First-principles data

r2SCAN meta-GGA run on Ti3TaC [C2/m], N substituting for C, 1 in 6 finished: near-Fermi-level density of states (DOS, window half-width ≈ 0.4 eV) = 0.867 states/eV per atom
rev-vdW-DF2 run on BiAgBa [P-6m2], point defect V_Bi⁰, supercell size: 24 atoms finished: near-Fermi-level density of states (DOS, window half-width ≈ 0.4 eV) = 0.353 states/eV per atom
DFT (PBEsol) run on L21 GaPd2Sc, point defect Pb_Ga, 25% Pb-doped finished: near-Fermi-level density of states (DOS, window half-width ≈ 0.4 eV) = 0.507 states/eV per atom
r2SCAN meta-GGA run on NbAu5 [P2/m] finished: near-Fermi-level density of states (DOS, window half-width ≈ 0.4 eV) = 0.714 states/eV per atom, G_Hill = 29.01 GPa, aggregate Young's modulus Y (VRH) = 82.09 GPa, Poisson's ratio νH in the Hill approximation = 0.415, speed of sound (longitudinal, polycrystalline) = 3.437 km/s, polycrystalline shear wave velocity = 1.310 km/s
BEEF-vdW run on Pt9Ge5As [Cmcm], far pair finished: near-Fermi-level density of states (DOS, window half-width ≈ 0.4 eV) = 0.386 states/eV per atom
HSE06 hybrid DFT run on AgCoRu6 [P4/mmm] finished: near-Fermi-level density of states (DOS, window half-width ≈ 0.4 eV) = 0.842 states/eV per atom
r2SCAN meta-GGA run on Ni4Pt4Fe5 [P-1] finished: near-Fermi-level density of states (DOS, window half-width ≈ 0.4 eV) = 0.751 states/eV per atom, spin polarisation in the vicinity of the Fermi level = -65.78 %, maximum spin magnetic moment on a single atom = 3.223 μB
DFT-LDA run on CoScP [Pnma], point defect H_i⁰, supercell size: 24 atoms finished: near-Fermi-level density of states (DOS, window half-width ≈ 0.4 eV) = 0.659 states/eV per atom
optB88-vdW run on MoZr2B6 [P6/mmm], point defect Hf_Zr, on 1 of 12 sublattice sites finished: near-Fermi-level density of states (DOS, window half-width ≈ 0.4 eV) = 0.372 states/eV per atom
TM run on SnInMg14 [P4/mmm] finished: near-Fermi-level density of states (DOS, window half-width ≈ 0.4 eV) = 0.415 states/eV per atom
HSE06 hybrid DFT run on RhNb5Ta2 [I4/mmm], point defect Rh_Nb⁰ (next to 2 Nb, 2 Rh and 4 Ta), supercell size: 32 atoms finished: near-Fermi-level density of states (DOS, window half-width ≈ 0.4 eV) = 0.633 states/eV per atom
r2SCAN meta-GGA run on Hf5ZrC3N3 [Amm2], neutral Zr-on-Hf antisite (next to 4 C and 2 N), 24-atom cell finished: near-Fermi-level density of states (DOS, window half-width ≈ 0.4 eV) = 0.211 states/eV per atom
DFT (PBEsol) run on Ga2Sc5Te [Fmmm], point defect Zn_Ga, on 1 of 8 sublattice sites finished: near-Fermi-level density of states (DOS, window half-width ≈ 0.4 eV) = 1.164 states/eV per atom
r2SCAN meta-GGA run on PdRh6Ru [P4/mmm] finished: near-Fermi-level density of states (DOS, window half-width ≈ 0.4 eV) = 1.202 states/eV per atom
vdW-DF-cx run on 2H-niobium disulfide, point defect Br_S, 6.25% Br-doped (remark: doubtful: the cells may differ in a second way, such as a distortion that only some of them made, so their differences needn't come from the stated change) finished: near-Fermi-level density of states (DOS, window half-width ≈ 0.4 eV) = 0.587 states/eV per atom
r2SCAN meta-GGA run on AlAg7 [Pmmm], point defect Au_Ag (site 3 of 4), on 1 of 28 sublattice sites finished: near-Fermi-level density of states (DOS, window half-width ≈ 0.4 eV) = 0.260 states/eV per atom
vdW-DF3-opt2 run on Hf2Ge [I4/mcm] finished: near-Fermi-level density of states (DOS, window half-width ≈ 0.4 eV) = 0.447 states/eV per atom
r2SCAN meta-GGA run on RhNb15 [Pm-3m], point defect Zr_Nb (site 4 of 4), on 1 of 30 sublattice sites finished: near-Fermi-level density of states (DOS, window half-width ≈ 0.4 eV) = 1.145 states/eV per atom
DFT (PBEsol) run on A15 PtNb3 [Pm-3n], point defect Zn_Pt, on 1 of 8 sublattice sites finished: near-Fermi-level density of states (DOS, window half-width ≈ 0.4 eV) = 1.017 states/eV per atom
DFT (PBEsol) run on ZnMg5 [R32], point defect V_Mg⁰ (next to 10 Mg and 2 Zn), supercell size: 48 atoms (remark: doubtful) finished: near-Fermi-level density of states (DOS, window half-width ≈ 0.4 eV) = 0.347 states/eV per atom
DFT (PBEsol) run on BiY2O2 [Fmmm] (remark: doubtful: it relaxed to a cell whose proportions differ from the given one's by over 8%) finished: near-Fermi-level density of states (DOS, window half-width ≈ 0.4 eV) = 0.137 states/eV per atom
HISS run on Ti6C5F [C2/m], point defect V_C⁰ (site 2 of 3), supercell size: 36 atoms finished: near-Fermi-level density of states (DOS, window half-width ≈ 0.4 eV) = 0.249 states/eV per atom
AM05 run on NiCuS4, sheet finished: near-Fermi-level density of states (DOS, window half-width ≈ 0.4 eV) = 0.420 states/eV per atom
r2SCAN+SOC run on Rh2Mo [P21/m] finished: near-Fermi-level density of states (DOS, window half-width ≈ 0.4 eV) = 0.752 states/eV per atom
DFT (PBEsol) run on SrMnP [P4/nmm] finished: near-Fermi-level density of states (DOS, window half-width ≈ 0.4 eV) = 0.689 states/eV per atom, spin polarisation in the vicinity of the Fermi level = -28.54 %, maximum spin magnetic moment on a single atom = 1.487 μB
r2SCAN+D3(BJ) run on Nb3Te4 [P63/m], vanadium-on-Nb substitution, on 1 of 12 sublattice sites finished: near-Fermi-level density of states (DOS, window half-width ≈ 0.4 eV) = 0.428 states/eV per atom
r2SCAN meta-GGA run on Si5C [Cmc21], neutral F interstitial, 60-atom cell finished: near-Fermi-level density of states (DOS, window half-width ≈ 0.4 eV) = 0.084 states/eV per atom
DFT (PBEsol) run on Ga3Sc10As3 [P-62m], point defect Ti_Sc (next to 3 As, 3 Ga and 2 Sc), 10% Ti-doped (remark: doubtful: the average over energy may be far from the value at the Fermi level itself, and can even change the other way) finished: near-Fermi-level density of states (DOS, window half-width ≈ 0.4 eV) = 0.821 states/eV per atom
r2SCAN meta-GGA run on RuIr6Ga [P4/mmm], neutral Ru vacancy, 32-atom cell finished: near-Fermi-level density of states (DOS, window half-width ≈ 0.4 eV) = 0.803 states/eV per atom
optB88-vdW run on VNb4TaC3 [P3m1], point defect Ta_i⁰, supercell size: 36 atoms finished: near-Fermi-level density of states (DOS, window half-width ≈ 0.4 eV) = 0.562 states/eV per atom
rMS-RPBEl run on Co3MoSiGe3 [P1] finished: near-Fermi-level density of states (DOS, window half-width ≈ 0.4 eV) = 0.773 states/eV per atom
DFT (PBEsol) run on InCuAgY [F-43m], point defect Cu_Y⁰, supercell size: 32 atoms finished: near-Fermi-level density of states (DOS, window half-width ≈ 0.4 eV) = 0.404 states/eV per atom